First-principles data

HSE06 on r²SCAN geometries run on amorphous phase of In-Ga-Zn-O with 1:4:1 cation stoichiometry, Ga atom (bonded to 5 O; 3.23 Å from the defect) at interstitial H (charge +1; as a hydroxyl; nearest metals Zn at 2.4 Å, In at 2.7 Å, In at 2.8 Å, Zn at 2.9 Å and Ga at 3.2 Å) (remark: such values missed their lab check; a learned potential made the glass) finished: quadrupole interaction constant C_Q of the ⁷¹Ga nucleus = 11.4 MHz